Simulation summary

| formula | symmetry | theory | remark | volume [Å³ per atom] |
|---|---|---|---|---|
| HfZr2AuN | P4/mmm, tetragonal | r²SCAN | - | 17 |
| GeSi6C | R3m, rhombohedral | PBEsol | - | 18 |
| tungsten sulfide selenide | Cm, monoclinic | r2SCAN+D3(BJ) | - | 19 |
| IrRhCo2Al4 | P4/mmm, tetragonal | MACE-MPA-0 (machine-learned potential) | - | 13 |
| NdAlH6 | R-3m, rhombohedral | PBEsol | - | 9 |
| TaSnSSe3 | Pm, monoclinic | rVV10 | - | 25 |
| La6RhCo | R-3, rhombohedral | r²SCAN | - | 34 |
| CrRu2 | Pnma, orthorhombic | r²SCAN | - | 13 |
| TiNi2Si6 | C2/m, monoclinic | r²SCAN | - | 14 |
| Ta2RuRhCo2Al2 | P-4m2 | PBEsol | - | 14 |
| Mo4Cr | I4/m, tetragonal | PET-OMat-S (machine-learned potential) | - | 15 |
| Zn2HfSnO6 | P2_1/c, monoclinic | MACE-MPA-0 (machine-learned potential) | - | 12 |
| Mg4HfZr3Ni8 | I4/mmm, tetragonal | PBEsol | - | 15 |
| MgAg2Al2 | P-1 | MACE-MPA-0 (machine-learned potential) | doubtful | 18 |
| TaRu2Ge | I4/mmm, tetragonal | PET-OMAD-S (machine-learned potential) | - | 14 |
| La4P4SeS3 | Pmn2_1, orthorhombic | PET-OMAD-S+D3(BJ) (machine-learned potential) | - | 22 |
| Nb3FeNi | Fmmm | SevenNet-l3i5 (machine-learned potential) | - | 16 |
| AuAg4In | P3m1, trigonal | r²SCAN | - | 18 |
| YScTa2Ir4Sb2P2 | Pm | PBEsol | - | 19 |
| LiCu2TaSe3S | Cm, monoclinic | WC | - | 24 |
| Zn3HgSe2Te2 | Amm2, orthorhombic | r²SCAN | - | 27 |
| Ca3Mg2In2 | Immm | SevenNet-0 (machine-learned potential) | - | 29 |
| CaY2AlO | P4/mmm, tetragonal | r²SCAN | - | 21 |
| MnSbO4 | P2/c | HSE06 | - | 11 |
| Sr2ScAgTe4 | P2/m | PET-OMAD-S (machine-learned potential) | - | 30 |
| La12PdAuIn4 | P-62m, hexagonal | HISS | - | 33 |
| Cs2AgCoCl6 | P-3m1, trigonal | SevenNet-l3i5+D3(BJ) (machine-learned potential) | - | 27 |
| BaSrCrNbO6 | F-43m | PBEsol | not the ground state | 12 |
| Zn2Ga3In3 | C2/m, monoclinic | PBEsol | - | 20 |
| CoNi2Cu | P4/mmm, tetragonal | r²SCAN | - | 11 |
| Pd2Te | I4/mmm, tetragonal | vdW-DF3-opt2 | - | 18 |
| Ca2Al3 | Fdd2, orthorhombic | r2SCAN+D4 | - | 24 |